GeSi5 [C2/m], +3.6% biaxial strain in the (100) plane, other dimensions held by GFN1-xTB (tight binding) -> elastic strain energy 29.57 meV atom⁻¹, average in-plane stress (σxx + σyy)/2 (tensile > 0) 5.162 GPa
Ga5AlN6 [P31m], +1.5% biaxial strain in the (0001) plane, other dimensions held by DFT-PBE -> elastic strain energy 7.045 meV atom⁻¹, average in-plane stress (σxx + σyy)/2 (tensile > 0) 6.242 GPa
In2Ga3AlN6 [Cm, #8], under biaxial strain of +2.4% in the (100) plane, other dimensions fixed by MACE-MPA-0+D3(BJ) (machine-learned potential) -> elastic strain energy 14.78 meV atom⁻¹, average in-plane stress (σxx + σyy)/2 (tensile > 0) 7.394 GPa
β-GaN, under biaxial strain of +3% in the (001) plane, other dimensions fixed by optB88-vdW -> elastic strain energy 21.45 meV atom⁻¹, average in-plane stress (σxx + σyy)/2 (tensile > 0) 9.159 GPa
tetragonal Ruddlesden-Popper Sr3Hf2O7, +0.8% biaxial strain parallel to (001) by MACE-MPA-0+D3(BJ) (machine-learned potential) -> elastic strain energy 1.778 meV atom⁻¹, average in-plane stress (σxx + σyy)/2 (tensile > 0) 2.379 GPa
SnSiO4 [Cmmm, #65], -1.6% [100] uniaxial strain by CHGNet 0.3.0 (machine-learned potential) -> elastic strain energy 2.898 meV atom⁻¹, stress along the uniaxial loading direction (positive for tension) -5.436 GPa
Sn2PbSi5 [Cmm2, #35], +2% biaxial strain parallel to (001) by GFN1-xTB (tight binding) -> elastic strain energy 6.039 meV atom⁻¹, average in-plane stress (σxx + σyy)/2 (tensile > 0) 1.883 GPa
NaLaZr2O6 [Imm2], +2% uniaxial strain along [010] by DFT-PBEsol -> elastic strain energy 3.597 meV atom⁻¹, stress along the uniaxial loading direction (positive for tension) 4.477 GPa
In5Al2P2As5 [R3m], +2% uniaxial strain along [0001] by GFN1-xTB (tight binding) -> elastic strain energy 2.120 meV atom⁻¹, stress along the uniaxial loading direction (positive for tension) 1.362 GPa
Sr2ZrTiO6 [I4/m, #87], -0.75% biaxial strain parallel to (100) by DFT-PBEsol -> elastic strain energy 1.727 meV atom⁻¹, average in-plane stress (σxx + σyy)/2 (tensile > 0) -2.663 GPa
In4Te2SeS [P3m1], +0.5% uniaxial strain along [11-20] by PBE+D3(BJ) -> elastic strain energy 0.066 meV atom⁻¹, stress along the uniaxial loading direction (positive for tension) 0.234 GPa
SnGeO2 [P4/nmm, #129], -3% biaxial strain parallel to (001) by DFT (LDA) -> elastic strain energy 21.51 meV atom⁻¹, average in-plane stress (σxx + σyy)/2 (tensile > 0) -8.144 GPa